At the r²SCAN level, an O atom (bonded to 2 Ga and 1 Zn; 3.12 Å from the defect) at an O vacancy (charge 0; the missing O was bonded to 1 In and 2 Ga; nearest metals Ga at 1.6 Å, In at 1.7 Å, Ga at 2.5 Å, Zn at 3.0 Å and Ga at 3.5 Å) in amorphous InGaZnO4 of low density (5.53 g/cm³) (remark: not checked against measurements; a learned potential made the glass; with the core hole its sign may differ) shows an initial-state oxygen 1s core-electron binding energy minus its mean value in the film without defects of 0.26 eV and an initial-state oxygen 1s core-electron binding energy minus that of the same atom without the defect of 0.09 eV.